| compound | symmetry | case | functional | remark | result |
|---|---|---|---|---|---|
| amorphous indium-gallium oxide (1:2 In:Ga) | - | O atom (bonded to 3 Ga at 1.83 to 1.93 Å), pristine, quenched model 5 | LAK on r2SCAN geometries | such values missed their lab check; a learned potential made the glass | ¹⁷O quadrupolar coupling constant C_Q 5.97 MHz |
| clean Cu(100) surface | - | Ru atom (bonded to H and 6 C, and to 4 Cu of the surface) of intact adsorbed Ru(EtCp)2, adsorbed at an areal density of 0.99/nm² | r2SCAN on r2SCAN+rVV10 geometries | partly dissociated, with a bond stretched by over 18% | ground-state QTAIM charge of Ru 0.26 e; Bader charge of Ru with the core hole (hole charge included) -0.04 e; screening electrons gained by the adsorbate with the core hole (Bader count, which overstates charge transfer) 1.12 |
| cubic indium sesquioxide | - | carbon substituting for oxygen next to an interstitial hydrogen atom, total magnetization (μB): 1 for q = 0, 0 for q = -1 | DD-r2SCAN | one charge is never the lowest (negative U) | (−1/0) defect level above the top of the valence band 2.83 eV; (−1/0) defect level below the bottom of the conduction band 0.69 eV |
| hexagonal lanthanum(III) oxide | P3̄m1 | fluorine substituting for oxygen next to hafnium substituting for lanthanum, charge -1, spin 1/2, on the O site with 6 La at a mean 2.73 Å, about C1 symmetry, nucleus: La with 7 O at 2.32 to 2.73 Å, 3.85 Å from the atom with the most spin | HSE06 | the cell is far too small for this state; the isotropic part lacks core polarization | principal ¹³⁹La hyperfine coupling of smallest magnitude 24.1 MHz; ¹³⁹La A-tensor principal component (intermediate in magnitude) 25.1 MHz; largest-magnitude principal value of the ¹³⁹La hyperfine tensor 25.5 MHz |
| BN in the cubic F-43m structure with 6.25% of the N atoms replaced by C (5.3×10²¹ cm⁻³) | - | periodically repeated neutral dopants, lattice constants fixed at the undoped r2SCAN values, no SOC | LAK on r2SCAN geometries | not checked against measurements | Fermi level depth below the valence band maximum (undoped host, rigid-band approximation, same hole concentration) 0.515 eV; D(EF) for rigid bands of the pure host at matched hole density 1.6e+22 per eV per cm³ |
| a-InGaZnO (In:Ga:Zn = 1:4:1) | - | O atom (bonded to 1 In and 2 Ga; 3.74 Å from the defect) at an O vacancy holding one H (charge -1; as H on metal; the missing O was bonded to 1 In and 2 Ga; nearest metals In at 1.8 Å, Ga at 1.8 Å, Ga at 2.4 Å, Ga at 3.2 Å and Ga at 3.3 Å) | LAK on r2SCAN geometries | such values missed their lab check; a learned potential made the glass; metals trap two of the electrons, and in HSE06 such forms are almost never as stable as charge +1 | ¹⁷O quadrupolar coupling constant C_Q 4.66 MHz |
| a-InGaZnO (In:Ga:Zn = 3:2:1) | - | O atom (bonded to 1 In and 2 Ga; 2.62 Å from the defect) at an O vacancy holding one H (charge +1; as H on metal; the missing O was bonded to 3 In and 1 Ga; nearest metals In at 2.1 Å, In at 2.3 Å, In at 2.3 Å, Ga at 2.4 Å and Ga at 3.7 Å) | r²SCAN | not checked against measurements; a learned potential made the glass; without the cell's charged background, about 0.2 eV higher per unit of positive charge; with the core hole its sign may differ | initial-state oxygen 1s core-electron binding energy minus its mean value in the film without defects -0.37 eV; initial-state contribution to the O 1s binding energy shift, referenced to the same atom with no defect present -0.32 eV |
| amorphous-phase Ga₂O₃ | - | O atom (bonded to 3 Ga; 2.73 Å from the defect) at an O vacancy (charge +2; the missing O was bonded to 3 Ga; nearest metals Ga at 1.9 Å, Ga at 1.9 Å, Ga at 2.0 Å, Ga at 3.1 Å and Ga at 3.2 Å) | HSE06 on r2SCAN geometries | such values missed their lab check; a learned potential made the glass | ¹⁷O quadrupolar coupling constant C_Q 6.40 MHz |
| HfSiO₄ (hafnium orthosilicate) | I4₁/amd | silicon-on-hafnium antisite defect next to a silicon-on-hafnium antisite defect, charge +2, spin 1, about C1 symmetry, nucleus: Si with 4 O at 1.60 to 1.70 Å, 1.7 Å from the atom with the most spin | DD-PBE0 on HSE06 geometries | the isotropic part lacks core polarization | Si-29 contact hyperfine constant 16.5 MHz; ²⁹Si anisotropic HFCC A_aniso (A∥ = A_iso + 2A_aniso) -0.46 MHz |
| Pd(001)/P4mm-PbZr₀.₅Ti₀.₅O₃(001)/Pd(001) junction in short circuit | - | 17 cation planes, PbO-terminated, ordered alloy, fcc Pd strained to the film, single domain | TASK on r2SCAN+rVV10 geometries | not checked against measurements; an interface reacted | through-thickness electric field in the film (positive along P, negative against it) 0.7 MV/cm |
| SnSSe (S-Sn-Se from the bottom) on SnSe₂ bilayer midway between AbC AbC and AbC BcA stacking | - | stacking sequence read from the bottom up, capital letters denote anions, lattice-matched by strain | rev-vdW-DF2 | not checked against measurements | electrostatic potential offset between vacuum plateaus (top minus bottom) 230.4 mV |
| H_fcc/Ru(0001) at θ_H = 1 | - | S atom (in a molecule with no bond to the surface; bonded to H and C) of intact adsorbed HexSH, adsorbed at an areal density of 0.99/nm² | RPBE ΔSCF on r2SCAN+rVV10 geometries | its lab check passed, but had no case like this | S 2p3/2 BE (vs. EF, one-point calibration to experiment) 162.88 eV |
| amorphous SiO2 with 4.1 F per nm² | - | etch step (*O)SiF3 + *Si-F → *O-*Si + SiF4(g), where the two that stay were already bonded before the step (SiF4 leaving, with a neighbour's F; once the site has reacted with 1 HF), at the Si that starts bonded to F at 1.56, F at 1.57, F at 1.57 and O at 1.61 Å, whose 1.61 Å bond breaks, 1.45 nm² cell | r2SCAN+rVV10 | one patch of a glass that a learned potential made; one site of one small amorphous model; the saddle covers only part of the step; the saddle may be that of another motion; the surface is metastable, as it has a lower form | Si-F distance at the transition state (a bond that the reaction forms) 1.61 Å; silicon–fluorine separation in the transition state for the bond that breaks 2.12 angstrom; silicon–oxygen separation in the transition state for the bond that breaks 3.56 angstrom |
| monoclinic hafnium dioxide | P2₁/c | indium substituting for hafnium next to a missing oxygen atom, ground-state structure at each charge state q | HSEsol | not checked against measurements | lowest principal value of the defect elastic dipole, q = -1, Fermi energy at the valence-band maximum (expansion positive) -0.6 eV; intermediate principal value of the force dipole tensor (elastic dipole, positive for dilation of the crystal) in the -1 charge state, EF at the valence band top 1.8 eV; maximum eigenvalue of the elastic dipole tensor Pij for q = -1 and EF = E_VBM (positive = expansive) 3.5 eV |
| ligand exchange [Sn(C₂O₄)(OH)₂(H₂O)₂] + C₂H₂O₄ → [Sn(C₂O₄)₂(H₂O)₂] + 2 H₂O in water | - | ligand, in any protonation state: oxalate | r2SCAN-D4/SMD//B3LYP-D4 with no outer waters | not checked against measurements, and ωB97M-V/SMD's mean absolute error on binding constants is 9.3 log units | log Keq at 25 °C 1.7 |
| substitutional H at a site 2.3 Å below the Pt(111) surface | - | vacancy formation included, H at the side of the vacancy | rev-vdW-DF2 | - | z(H) − z(top atoms of clean surface) -0.85 angstrom; off-site displacement of H 1.46 angstrom; r(H–nearest Pt) 1.81 angstrom; atoms-in-molecules (AIM) charge of hydrogen 0.03 e; max. host atom displacement 0.12 angstrom |
| lone Ni adatom on biaxially stretched graphene (1.5% tensile strain) | - | - | r2SCAN+rVV10 | this method missed its lab check on metal adatoms | adatom adsorption energy, E_ads = E(slab+atom) − E(slab) − E(atom) -1.362 eV |
| Zr (zirconium) | P6₃/mmc | stretched along [21̄1̄0], otherwise unconstrained | r²SCAN | not checked against measurements | engineering tensile strain at peak stress 5.3 % |
| CH₂CH₂OH adsorbed on CH₂CHCH₂-precovered Ir(111) with 2.9 CH₂CHCH₂ per nm² | - | simulation cell of 1.03 nm² in the surface plane | rev-vdW-DF2 | - | sum of net atomic Bader charges over the adsorbate -0.11 e; ΔΦ_ads 0.02 eV; highest harmonic vibrational frequency of the adsorbate 3536 cm-1 |
| monoclinic ZrO2 | P21/c | C on O's site next to Ga on Zr's site, charge +1, on the O site with 3 Zr at 2.05 to 2.16 Å, atom: C with 2 O at 1.43 to 1.44 Å, 1 Ga at 1.89 Å and 1 Zr at 2.40 Å, part of the defect | HSE06 ΔSCF on r2SCAN geometries | such values missed their lab check | C 1s core-level binding energy shift relative to interstitial C in charge state +4 -7.16 eV |
| amorphous Ga-Zn oxide (Ga:Zn = 1:1) | - | Ga atom (with a share of the trapped electrons; neighbours O at 1.85, 1.97 and 2.00 Å; nearest metal Zn at 2.40 Å; 1.68 Å from the defect) at an O vacancy (charge 0; the missing O was bonded to 2 Ga and 1 Zn; nearest metals Zn at 1.4 Å, Ga at 1.7 Å, Ga at 3.0 Å, Ga at 3.1 Å and Ga at 3.4 Å) | r²SCAN | not checked against measurements; a learned potential made the glass; with the core hole its sign may differ | initial-state gallium 1s core-electron binding energy minus its mean value in the film without defects -0.35 eV; initial-state contribution to the Ga 1s binding energy shift, referenced to the same atom with no defect present -0.33 eV |
| solid Pb(C9H10NS2)2 (C9H10NS2 has SMILES CN(Cc1ccccc1)C(=S)[S-]) | - | crystal of discrete molecules packed in P2/c, 2 f.u. in the primitive cell | rev-vdW-DF2 | this method missed its lab check on differences between like compounds; melting and decomposition are ignored; this method overstates metal-organics' vapor pressures, on average over tenfold; this functional's sublimation energies depend on the pseudopotentials | decimal logarithm of the saturated vapour pressure in Pa at 25 °C -15.8; decimal logarithm of the saturated vapour pressure in Pa at 275 °C 0.2; decimal logarithm of the saturated vapour pressure in Pa at 325 °C 1.8; decimal logarithm of the saturated vapour pressure in Pa at 375 °C 3.1; temperature giving 1 Torr saturation vapor pressure over the solid 609 K |
| ordered Mg₀.₅Zn₀.₅O | Pmc2₁ | nitrogen substituting for oxygen, ordered alloy, substitution at a 2a site surrounded by 2 magnesium and 2 zinc atoms on average 1.98 Å away, atoms exchanged with the pure elemental phases | HSE06 | not checked against measurements | formation energy ΔEf with the Fermi level at the center of the bandgap 5.46 eV; lowest-formation-energy charge state at midgap 0.00 e; formation energy in the +3 charge state with the Fermi level at the valence band maximum 2.60 eV; formation energy in the 0 charge state with the Fermi level at the valence band maximum 5.46 eV; formation energy in the -1 charge state with the Fermi level at the valence band maximum 7.82 eV |
| α-aluminium oxide | - | carbon substituting for aluminum, uncharged, unpaired electrons: 1, C shifted off its ideal site | PBEsol (partly with r2SCAN force constants) + T-matrix | not checked against measurements; leaves out scattering by the defect's spin or reorientation | lowest resonance frequency of phonon scattering from scattering phase shifts, sharp and broad resonances alike 7.8 THz |